Relaxed structures from a DFT study of S on Ag's site at the 1/2⟨110⟩ edge dislocation in Ag (Fm-3m)

They can include metastable forms and reference structures, such as a clean host or a free molecule. Learned potentials proposed many of the starting structures, and made any amorphous part.

The defect in the dipole's cell (Ag743S), relaxed in PBEsol with the first 502 atoms held:
744
Lattice="44.7243 0 0 0.0742 28.0606 2.4825 0 0 9.93" pbc="T T T"
Ag 2.851 1.278 0.74
Ag 5.831 1.37 0.713
Ag 8.823 1.406 0.7
Ag 11.834 1.407 0.698
Ag 14.84 1.382 0.706
Ag 21.371 8.113 0.733
Ag 38.652 0.923 0.821
Ag 41.619 1.02 0.801
Ag 44.594 1.149 0.772
Ag 2.205 8.219 0.763
Ag 18.615 8.267 0.823
Ag 4.942 8.344 0.886
Ag 15.89 8.344 0.969
Ag 7.666 8.354 1.034
Ag 10.408 8.318 1.119
Ag 13.159 8.323 1.093
Ag 7.291 3.689 1.427
Ag 10.323 3.689 1.405
Ag 13.361 3.683 1.412
Ag 16.388 3.652 1.448
Ag 1.283 3.509 1.516
Ag 19.396 3.549 1.497
Ag 4.277 3.631 1.471
Ag 28.517 10.221 1.529
Ag 31.339 10.193 1.513
Ag 34.165 10.188 1.512
Ag 36.99 10.206 1.524
Ag 39.812 10.262 1.542
Ag 34.188 3.17 1.587
Ag 37.128 3.201 1.586
Ag 40.073 3.27 1.574
Ag 43.03 3.377 1.551
Ag 25.702 10.288 1.553
Ag 22.903 10.407 1.585
Ag 42.62 10.367 1.566
Ag 0.684 10.513 1.605
Ag 20.121 10.562 1.635
Ag 39.712 17.345 1.584
Ag 3.462 10.659 1.667
Ag 6.243 10.733 1.748
Ag 17.342 10.686 1.708
Ag 42.49 17.479 1.653
Ag 0.55 17.631 1.697
Ag 3.353 17.748 1.724
Ag 6.171 17.817 1.743
Ag 14.646 17.824 1.748
Ag 9.02 10.729 1.817
Ag 11.79 10.718 1.832
Ag 14.562 10.723 1.789
Ag 8.997 17.844 1.758
Ag 11.822 17.844 1.761
Ag 8.808 5.973 2.09
Ag 11.844 5.965 2.076
Ag 14.892 5.957 2.115
Ag 17.975 5.896 2.209
Ag 5.738 5.956 2.161
Ag 41.464 5.625 2.344
Ag 23.972 5.651 2.331
Ag 44.409 5.737 2.311
Ag 21.005 5.773 2.288
Ag 2.676 5.865 2.253
Ag 38.246 19.675 2.345
Ag 29.819 5.511 2.363
Ag 32.726 5.492 2.366
Ag 35.631 5.503 2.367
Ag 38.542 5.545 2.361
Ag 35.565 12.558 2.35
Ag 38.371 12.588 2.378
Ag 41.173 12.672 2.41
Ag 43.964 12.809 2.443
Ag 7.437 27.154 2.445
Ag 10.408 27.176 2.444
Ag 13.383 27.163 2.445
Ag 2.026 12.96 2.481
Ag 18.78 12.996 2.5
Ag 4.818 13.067 2.527
Ag 40.976 19.775 2.482
Ag 40.269 26.726 2.541
Ag 43.249 26.849 2.509
Ag 1.503 26.981 2.479
Ag 4.472 27.089 2.455
Ag 16.354 27.112 2.452
Ag 7.614 13.105 2.576
Ag 10.404 13.104 2.605
Ag 13.193 13.098 2.594
Ag 15.985 13.076 2.55
Ag 43.745 19.926 2.555
Ag 1.839 20.052 2.575
Ag 4.688 20.14 2.578
Ag 7.549 20.188 2.581
Ag 10.413 20.203 2.584
Ag 13.275 20.193 2.583
Ag 1.36 1.215 3.238
Ag 4.34 1.331 3.207
Ag 7.325 1.394 3.187
Ag 10.328 1.41 3.181
Ag 13.339 1.399 3.183
Ag 16.335 1.353 3.197
Ag 31.307 7.837 3.17
Ag 34.17 7.833 3.171
Ag 25.595 7.933 3.179
Ag 28.447 7.867 3.174
Ag 37.033 7.854 3.174
Ag 39.893 7.911 3.177
Ag 22.768 8.042 3.195
Ag 42.737 8.008 3.181
Ag 0.821 8.142 3.21
Ag 36.953 14.933 3.188
Ag 39.749 14.986 3.238
Ag 37.169 0.891 3.308
Ag 40.134 0.966 3.295
Ag 43.105 1.082 3.269
Ag 19.987 8.192 3.252
Ag 3.578 8.291 3.299
Ag 42.539 15.107 3.282
Ag 0.601 15.26 3.319
Ag 17.251 8.322 3.375
Ag 6.304 8.363 3.445
Ag 3.395 15.386 3.351
Ag 17.415 15.407 3.36
Ag 6.198 15.457 3.383
Ag 9.004 15.478 3.409
Ag 11.808 15.476 3.415
Ag 14.612 15.46 3.395
Ag 0.195 22.325 3.434
Ag 3.134 22.431 3.405
Ag 6.052 22.502 3.391
Ag 8.961 22.537 3.387
Ag 11.866 22.54 3.388
Ag 14.774 22.515 3.392
Ag 14.527 8.338 3.522
Ag 41.941 22.197 3.485
Ag 9.034 8.334 3.572
Ag 11.785 8.315 3.603
Ag 38.895 22.092 3.571
Ag 5.781 3.67 3.93
Ag 8.806 3.692 3.894
Ag 11.843 3.686 3.887
Ag 14.876 3.675 3.91
Ag 41.549 3.32 4.047
Ag 44.516 3.442 4.017
Ag 2.778 3.575 3.977
Ag 17.894 3.609 3.955
Ag 27.108 10.249 4.022
Ag 29.928 10.204 4.002
Ag 32.752 10.188 3.993
Ag 35.578 10.193 3.999
Ag 38.402 10.228 4.015
Ag 24.3 10.341 4.05
Ag 41.218 10.309 4.035
Ag 38.321 17.31 4.025
Ag 35.658 3.181 4.069
Ag 38.599 3.23 4.064
Ag 44.016 10.436 4.065
Ag 21.511 10.482 4.09
Ag 2.073 10.59 4.115
Ag 41.101 17.405 4.104
Ag 18.733 10.634 4.151
Ag 4.852 10.708 4.189
Ag 15.952 10.715 4.233
Ag 43.88 17.557 4.16
Ag 1.949 17.695 4.195
Ag 4.76 17.789 4.216
Ag 7.584 17.835 4.234
Ag 10.41 17.846 4.244
Ag 13.234 17.837 4.239
Ag 16.056 17.802 4.22
Ag 43.327 24.556 4.23
Ag 1.575 24.684 4.197
Ag 4.529 24.784 4.176
Ag 7.472 24.844 4.168
Ag 10.412 24.866 4.168
Ag 13.353 24.854 4.169
Ag 7.633 10.738 4.27
Ag 10.406 10.721 4.314
Ag 13.175 10.72 4.3
Ag 40.337 24.427 4.273
Ag 16.433 5.937 4.64
Ag 7.278 5.972 4.6
Ag 10.327 5.968 4.559
Ag 13.363 5.963 4.571
Ag 19.499 5.839 4.736
Ag 4.199 5.92 4.693
Ag 28.363 5.532 4.842
Ag 31.273 5.498 4.847
Ag 34.178 5.494 4.849
Ag 37.086 5.52 4.848
Ag 25.441 5.602 4.827
Ag 40.001 5.581 4.837
Ag 22.495 5.708 4.795
Ag 42.932 5.678 4.812
Ag 1.173 5.801 4.769
Ag 34.163 12.555 4.823
Ag 36.968 12.568 4.845
Ag 39.773 12.623 4.877
Ag 42.57 12.736 4.909
Ag 0.633 12.886 4.944
Ag 39.609 19.711 4.902
Ag 2.988 27.04 4.948
Ag 5.954 27.127 4.931
Ag 14.869 27.143 4.93
Ag 8.922 27.17 4.926
Ag 11.896 27.174 4.927
Ag 3.421 13.022 4.986
Ag 17.383 13.045 5.007
Ag 6.216 13.094 5.035
Ag 42.354 19.851 5.01
Ag 38.779 26.68 5.037
Ag 41.759 26.784 5.008
Ag 44.739 26.916 4.976
Ag 9.01 13.107 5.078
Ag 11.798 13.101 5.087
Ag 14.588 13.092 5.058
Ag 0.425 19.994 5.052
Ag 3.261 20.101 5.06
Ag 6.118 20.168 5.062
Ag 8.981 20.199 5.065
Ag 11.844 20.201 5.067
Ag 14.705 20.178 5.064
Ag 44.594 1.149 5.736
Ag 2.851 1.278 5.705
Ag 5.831 1.37 5.678
Ag 8.823 1.406 5.665
Ag 11.834 1.407 5.663
Ag 14.84 1.382 5.671
Ag 29.877 7.848 5.654
Ag 32.739 7.832 5.652
Ag 35.602 7.84 5.655
Ag 27.019 7.895 5.659
Ag 38.464 7.878 5.658
Ag 24.177 7.982 5.667
Ag 41.318 7.954 5.66
Ag 21.371 8.113 5.698
Ag 44.147 8.07 5.673
Ag 2.206 8.219 5.728
Ag 38.352 14.95 5.695
Ag 41.145 15.039 5.744
Ag 38.651 0.923 5.786
Ag 41.619 1.02 5.766
Ag 18.615 8.267 5.788
Ag 43.932 15.184 5.784
Ag 1.997 15.329 5.818
Ag 4.796 15.429 5.849
Ag 4.942 8.344 5.851
Ag 15.89 8.344 5.934
Ag 16.013 15.44 5.86
Ag 7.601 15.472 5.88
Ag 10.407 15.479 5.898
Ag 13.21 15.471 5.89
Ag 43.437 22.262 5.939
Ag 1.668 22.382 5.9
Ag 4.594 22.471 5.879
Ag 7.507 22.523 5.871
Ag 10.414 22.542 5.87
Ag 13.32 22.531 5.872
Ag 7.666 8.354 5.999
Ag 40.428 22.137 6.005
Ag 10.408 8.318 6.084
Ag 13.159 8.323 6.058
Ag 4.277 3.631 6.436
Ag 7.291 3.689 6.392
Ag 10.324 3.689 6.37
Ag 13.361 3.683 6.378
Ag 16.388 3.652 6.413
Ag 40.073 3.27 6.54
Ag 43.03 3.377 6.516
Ag 1.283 3.509 6.481
Ag 19.396 3.549 6.462
Ag 28.517 10.221 6.494
Ag 31.34 10.193 6.478
Ag 34.165 10.188 6.477
Ag 36.99 10.206 6.489
Ag 25.702 10.289 6.518
Ag 39.812 10.262 6.507
Ag 42.62 10.367 6.531
Ag 39.712 17.345 6.549
Ag 34.188 3.17 6.552
Ag 37.128 3.201 6.55
Ag 22.903 10.407 6.55
Ag 0.684 10.512 6.57
Ag 20.121 10.562 6.6
Ag 3.462 10.659 6.632
Ag 42.49 17.479 6.618
Ag 8.942 24.859 6.65
Ag 6.243 10.733 6.713
Ag 17.343 10.687 6.673
Ag 0.55 17.631 6.662
Ag 3.353 17.748 6.689
Ag 6.171 17.817 6.708
Ag 8.997 17.844 6.723
Ag 11.822 17.844 6.725
Ag 14.646 17.824 6.713
Ag 41.834 24.489 6.733
Ag 0.092 24.622 6.695
Ag 3.054 24.738 6.667
Ag 6.001 24.819 6.653
Ag 14.825 24.834 6.654
Ag 11.883 24.864 6.651
Ag 9.02 10.73 6.781
Ag 11.79 10.718 6.797
Ag 14.563 10.723 6.754
Ag 38.835 24.379 6.779
Ag 11.843 5.965 7.041
Ag 5.738 5.956 7.126
Ag 8.807 5.973 7.055
Ag 14.893 5.957 7.08
Ag 2.676 5.865 7.218
Ag 17.974 5.896 7.174
Ag 29.819 5.511 7.328
Ag 32.726 5.492 7.331
Ag 35.631 5.503 7.332
Ag 38.542 5.546 7.326
Ag 41.464 5.625 7.309
Ag 23.972 5.651 7.296
Ag 44.409 5.737 7.276
Ag 21.005 5.773 7.252
Ag 35.565 12.558 7.314
Ag 38.371 12.589 7.343
Ag 38.246 19.675 7.31
Ag 41.173 12.673 7.375
Ag 43.964 12.809 7.408
Ag 2.026 12.96 7.446
Ag 40.976 19.775 7.447
Ag 1.503 26.981 7.444
Ag 4.472 27.089 7.42
Ag 16.354 27.112 7.416
Ag 7.437 27.154 7.41
Ag 10.408 27.176 7.409
Ag 13.383 27.163 7.411
Ag 18.78 12.996 7.465
Ag 4.818 13.067 7.492
Ag 7.614 13.105 7.541
Ag 15.985 13.076 7.515
Ag 43.745 19.926 7.52
Ag 1.839 20.052 7.54
Ag 4.688 20.14 7.543
Ag 7.549 20.188 7.546
Ag 10.413 20.203 7.549
Ag 13.275 20.193 7.548
Ag 40.269 26.726 7.506
Ag 43.249 26.849 7.474
Ag 10.404 13.104 7.57
Ag 13.192 13.098 7.559
Ag 10.327 1.41 8.146
Ag 13.339 1.398 8.148
Ag 31.307 7.837 8.135
Ag 34.17 7.833 8.136
Ag 25.595 7.933 8.144
Ag 28.447 7.867 8.139
Ag 37.033 7.854 8.139
Ag 39.893 7.911 8.141
Ag 42.737 8.008 8.146
Ag 43.105 1.082 8.234
Ag 1.36 1.215 8.203
Ag 4.34 1.331 8.172
Ag 7.325 1.394 8.152
Ag 16.335 1.353 8.162
Ag 22.768 8.043 8.16
Ag 0.821 8.142 8.175
Ag 19.987 8.192 8.217
Ag 36.954 14.932 8.153
Ag 39.749 14.986 8.203
Ag 42.539 15.107 8.247
Ag 37.169 0.891 8.273
Ag 40.134 0.966 8.26
Ag 3.578 8.291 8.264
Ag 17.251 8.322 8.34
Ag 0.601 15.26 8.284
Ag 3.395 15.386 8.316
Ag 17.414 15.407 8.325
Ag 6.198 15.457 8.348
Ag 6.304 8.363 8.41
Ag 9.004 15.478 8.374
Ag 11.808 15.476 8.38
Ag 14.612 15.46 8.36
Ag 41.941 22.198 8.45
Ag 0.196 22.325 8.399
Ag 3.134 22.43 8.37
Ag 6.052 22.502 8.356
Ag 8.961 22.537 8.352
Ag 11.866 22.54 8.353
Ag 14.774 22.515 8.357
Ag 9.034 8.333 8.537
Ag 14.527 8.338 8.487
Ag 38.895 22.092 8.536
Ag 11.785 8.315 8.568
Ag 2.778 3.575 8.942
Ag 17.894 3.609 8.92
Ag 5.782 3.67 8.895
Ag 8.805 3.692 8.86
Ag 11.843 3.686 8.852
Ag 14.877 3.675 8.874
Ag 35.658 3.181 9.034
Ag 38.599 3.23 9.029
Ag 41.55 3.319 9.012
Ag 44.516 3.442 8.982
Ag 27.108 10.249 8.987
Ag 29.928 10.204 8.967
Ag 32.752 10.188 8.958
Ag 35.578 10.193 8.964
Ag 38.402 10.228 8.98
Ag 24.3 10.341 9.015
Ag 41.218 10.309 9
Ag 44.016 10.436 9.03
Ag 38.321 17.309 8.989
Ag 21.51 10.483 9.055
Ag 2.073 10.59 9.08
Ag 18.732 10.634 9.116
Ag 41.101 17.405 9.068
Ag 43.88 17.557 9.124
Ag 4.529 24.783 9.141
Ag 7.472 24.844 9.133
Ag 10.413 24.866 9.133
Ag 13.353 24.854 9.134
Ag 4.852 10.708 9.154
Ag 7.633 10.737 9.235
Ag 15.952 10.715 9.198
Ag 1.949 17.695 9.159
Ag 4.761 17.789 9.18
Ag 7.584 17.835 9.198
Ag 10.41 17.847 9.208
Ag 13.234 17.837 9.203
Ag 16.056 17.802 9.184
Ag 40.337 24.427 9.238
Ag 43.327 24.556 9.195
Ag 1.575 24.684 9.162
Ag 10.405 10.721 9.279
Ag 13.175 10.721 9.265
Ag 10.328 5.968 9.524
Ag 13.363 5.963 9.535
Ag 16.434 5.937 9.606
Ag 7.278 5.973 9.566
Ag 1.173 5.801 9.734
Ag 19.5 5.839 9.701
Ag 4.199 5.92 9.658
Ag 28.363 5.532 9.807
Ag 31.273 5.498 9.812
Ag 34.178 5.494 9.814
Ag 37.086 5.52 9.813
Ag 25.441 5.602 9.792
Ag 40.001 5.581 9.802
Ag 22.495 5.708 9.76
Ag 42.932 5.678 9.777
Ag 34.163 12.555 9.788
Ag 36.968 12.568 9.81
Ag 39.773 12.623 9.842
Ag 42.57 12.736 9.874
Ag 0.633 12.886 9.909
Ag 39.609 19.711 9.866
Ag 44.739 26.916 9.94
Ag 2.988 27.04 9.912
Ag 5.954 27.127 9.895
Ag 14.869 27.143 9.894
Ag 8.921 27.17 9.89
Ag 11.896 27.174 9.892
Ag 3.421 13.022 9.951
Ag 17.383 13.045 9.972
Ag 6.216 13.094 10
Ag 9.01 13.106 10.043
Ag 14.588 13.092 10.023
Ag 42.354 19.851 9.974
Ag 0.425 19.994 10.016
Ag 3.261 20.101 10.024
Ag 6.118 20.168 10.026
Ag 8.981 20.199 10.029
Ag 11.844 20.201 10.031
Ag 14.705 20.178 10.028
Ag 38.779 26.68 10.001
Ag 41.759 26.784 9.972
Ag 11.798 13.101 10.052
Ag 29.877 7.848 10.619
Ag 32.739 7.832 10.617
Ag 35.602 7.84 10.62
Ag 27.019 7.895 10.624
Ag 38.464 7.878 10.623
Ag 24.177 7.982 10.632
Ag 41.318 7.954 10.625
Ag 44.147 8.07 10.638
Ag 38.352 14.95 10.66
Ag 41.145 15.039 10.708
Ag 43.932 15.184 10.748
Ag 1.997 15.329 10.782
Ag 4.796 15.429 10.813
Ag 16.014 15.439 10.824
Ag 7.601 15.472 10.844
Ag 4.595 22.471 10.843
Ag 7.507 22.523 10.835
Ag 10.414 22.542 10.834
Ag 13.32 22.531 10.836
Ag 10.406 15.479 10.862
Ag 13.21 15.471 10.854
Ag 43.437 22.262 10.903
Ag 1.668 22.382 10.864
Ag 40.428 22.137 10.969
Ag 3.054 24.739 11.631
Ag 6.002 24.819 11.617
Ag 14.825 24.834 11.618
Ag 8.943 24.859 11.614
Ag 11.883 24.864 11.615
Ag 38.835 24.379 11.743
Ag 41.834 24.489 11.697
Ag 0.092 24.622 11.659
Ag 17.829 1.31 0.727
Ag 26.768 0.936 0.814
Ag 29.734 0.878 0.823
Ag 32.715 0.862 0.83
Ag 35.688 0.872 0.829
Ag 23.799 1.045 0.79
Ag 20.813 1.187 0.76
Ag 22.387 3.41 1.539
Ag 28.302 3.212 1.581
Ag 31.245 3.174 1.585
Ag 25.354 3.291 1.567
Ag 25.832 17.393 1.586
Ag 23.043 17.496 1.643
Ag 20.264 17.662 1.691
Ag 17.462 17.767 1.723
Ag 30.012 19.706 2.208
Ag 32.77 19.714 2.153
Ag 35.52 19.687 2.21
Ag 32.761 12.555 2.339
Ag 26.904 5.56 2.354
Ag 27.155 12.614 2.384
Ag 29.956 12.572 2.352
Ag 24.359 12.708 2.421
Ag 27.266 19.786 2.363
Ag 21.569 12.852 2.458
Ag 24.524 19.775 2.457
Ag 21.779 19.957 2.543
Ag 25.293 26.737 2.531
Ag 22.305 26.884 2.495
Ag 19.325 27.017 2.468
Ag 18.973 20.079 2.568
Ag 16.131 20.155 2.577
Ag 28.276 26.649 2.558
Ag 31.288 26.636 2.573
Ag 34.297 26.628 2.578
Ag 37.29 26.65 2.566
Ag 19.323 1.252 3.224
Ag 31.374 14.932 3.154
Ag 34.161 14.927 3.153
Ag 25.789 15.021 3.242
Ag 28.579 14.956 3.19
Ag 28.247 0.901 3.302
Ag 31.217 0.86 3.306
Ag 34.202 0.864 3.312
Ag 25.288 0.985 3.286
Ag 22.314 1.109 3.255
Ag 23 15.144 3.287
Ag 20.211 15.294 3.322
Ag 20.608 22.36 3.421
Ag 17.686 22.457 3.402
Ag 23.543 22.212 3.454
Ag 29.83 22.061 3.677
Ag 32.801 22.068 3.683
Ag 35.824 22.058 3.655
S 26.831 22.19 3.793
Ag 30.005 17.303 3.949
Ag 32.773 17.313 3.923
Ag 23.874 3.347 4.036
Ag 20.896 3.478 4
Ag 35.543 17.297 3.952
Ag 27.22 17.351 4.02
Ag 26.829 3.247 4.06
Ag 29.773 3.19 4.065
Ag 32.714 3.166 4.066
Ag 24.442 17.443 4.102
Ag 21.658 17.588 4.155
Ag 18.866 17.722 4.191
Ag 25.216 24.41 4.237
Ag 22.226 24.588 4.218
Ag 19.25 24.72 4.188
Ag 16.297 24.806 4.175
Ag 28.267 24.354 4.313
Ag 37.332 24.351 4.321
Ag 34.312 24.346 4.351
Ag 31.287 24.358 4.354
Ag 31.403 19.715 4.651
Ag 34.152 19.705 4.651
Ag 28.555 12.585 4.849
Ag 31.359 12.56 4.825
Ag 28.68 19.654 4.764
Ag 36.886 19.67 4.755
Ag 25.755 12.653 4.885
Ag 22.963 12.775 4.922
Ag 25.932 19.761 4.874
Ag 17.84 27.071 4.942
Ag 20.174 12.928 4.96
Ag 23.182 19.879 5
Ag 20.388 20.024 5.045
Ag 29.77 26.632 5.047
Ag 26.782 26.676 5.025
Ag 23.815 26.796 4.991
Ag 20.819 26.951 4.963
Ag 17.555 20.123 5.056
Ag 32.793 26.632 5.06
Ag 35.797 26.634 5.057
Ag 32.768 14.93 5.632
Ag 35.556 14.927 5.65
Ag 20.816 1.187 5.722
Ag 17.829 1.31 5.691
Ag 29.978 14.938 5.652
Ag 27.184 14.978 5.695
Ag 24.393 15.076 5.747
Ag 26.77 0.939 5.784
Ag 29.737 0.882 5.788
Ag 32.716 0.863 5.793
Ag 35.689 0.873 5.794
Ag 23.798 1.051 5.755
Ag 21.604 15.219 5.787
Ag 18.814 15.359 5.823
Ag 22.109 22.297 5.926
Ag 19.156 22.412 5.895
Ag 16.23 22.49 5.877
Ag 25.113 22.164 6.004
Ag 37.358 22.065 6.1
Ag 28.282 22.071 6.153
Ag 31.293 22.072 6.176
Ag 34.306 22.06 6.16
Ag 31.386 17.315 6.414
Ag 34.156 17.306 6.413
Ag 28.303 3.213 6.547
Ag 31.246 3.175 6.549
Ag 25.354 3.292 6.533
Ag 22.387 3.412 6.503
Ag 28.612 17.31 6.47
Ag 36.931 17.295 6.467
Ag 25.832 17.385 6.538
Ag 23.049 17.508 6.615
Ag 20.265 17.664 6.657
Ag 17.462 17.768 6.688
Ag 23.73 24.52 6.718
Ag 20.734 24.658 6.681
Ag 17.772 24.766 6.662
Ag 35.824 24.342 6.822
Ag 26.736 24.402 6.793
Ag 29.769 24.365 6.83
Ag 32.802 24.352 6.837
Ag 32.776 19.714 7.122
Ag 30.024 19.708 7.18
Ag 35.522 19.686 7.176
Ag 26.905 5.562 7.318
Ag 27.155 12.613 7.349
Ag 29.957 12.569 7.318
Ag 32.761 12.556 7.304
Ag 27.291 19.696 7.301
Ag 24.358 12.707 7.386
Ag 21.567 12.85 7.422
Ag 24.565 19.801 7.432
Ag 19.328 27.016 7.433
Ag 21.793 19.958 7.509
Ag 18.976 20.079 7.532
Ag 16.131 20.155 7.543
Ag 31.289 26.638 7.538
Ag 34.299 26.63 7.542
Ag 37.292 26.65 7.531
Ag 28.282 26.666 7.525
Ag 25.295 26.751 7.499
Ag 22.311 26.883 7.458
Ag 31.371 14.934 8.121
Ag 34.161 14.927 8.119
Ag 22.307 1.118 8.223
Ag 19.321 1.253 8.189
Ag 28.581 14.95 8.155
Ag 25.789 15.018 8.202
Ag 28.253 0.902 8.273
Ag 31.226 0.868 8.274
Ag 34.204 0.863 8.277
Ag 25.284 0.987 8.256
Ag 22.998 15.139 8.251
Ag 20.21 15.297 8.287
Ag 23.603 22.23 8.422
Ag 20.627 22.357 8.388
Ag 17.689 22.455 8.365
Ag 26.671 22.115 8.547
Ag 29.76 22.079 8.634
Ag 35.826 22.057 8.619
Ag 32.793 22.065 8.654
Ag 29.995 17.317 8.92
Ag 32.769 17.311 8.889
Ag 35.541 17.297 8.916
Ag 26.83 3.248 9.023
Ag 29.775 3.191 9.031
Ag 32.717 3.169 9.034
Ag 23.874 3.349 9.002
Ag 20.894 3.48 8.967
Ag 27.219 17.333 8.988
Ag 24.441 17.433 9.063
Ag 21.66 17.591 9.12
Ag 16.296 24.806 9.138
Ag 18.865 17.722 9.155
Ag 25.218 24.449 9.233
Ag 22.219 24.592 9.174
Ag 19.249 24.716 9.152
Ag 34.312 24.344 9.316
Ag 28.244 24.371 9.287
Ag 31.288 24.357 9.312
Ag 37.333 24.351 9.285
Ag 31.394 19.713 9.616
Ag 34.149 19.704 9.618
Ag 28.648 19.702 9.722
Ag 36.886 19.67 9.719
Ag 28.555 12.589 9.816
Ag 31.357 12.563 9.792
Ag 25.756 12.655 9.85
Ag 22.964 12.775 9.887
Ag 20.173 12.926 9.924
Ag 25.929 19.735 9.863
Ag 20.814 26.954 9.928
Ag 17.839 27.07 9.905
Ag 23.182 19.883 9.955
Ag 20.388 20.023 10.005
Ag 17.556 20.123 10.02
Ag 29.784 26.647 10.011
Ag 32.795 26.631 10.025
Ag 35.796 26.633 10.021
Ag 26.786 26.696 9.998
Ag 23.797 26.815 9.959
Ag 32.765 14.93 10.597
Ag 35.557 14.925 10.614
Ag 29.973 14.951 10.619
Ag 27.184 14.986 10.665
Ag 24.396 15.076 10.712
Ag 21.604 15.214 10.75
Ag 18.814 15.358 10.788
Ag 16.23 22.489 10.842
Ag 25.09 22.154 10.947
Ag 22.102 22.294 10.879
Ag 19.152 22.411 10.855
Ag 28.23 22.103 11.069
Ag 31.276 22.07 11.122
Ag 34.304 22.06 11.123
Ag 37.356 22.064 11.066
Ag 28.599 17.347 11.439
Ag 31.383 17.316 11.378
Ag 34.155 17.305 11.378
Ag 36.93 17.294 11.432
Ag 20.729 24.659 11.646
Ag 17.769 24.767 11.626
Ag 26.715 24.385 11.721
Ag 23.708 24.514 11.678
Ag 32.798 24.35 11.801
Ag 35.824 24.342 11.786
Ag 29.774 24.36 11.776
